{"formula": "rhombohedral SiGe", "sg": "#160", "xc": "rMS-RPBEl", "energy relative to the P4322 ordering [meV per atom]": 3.861}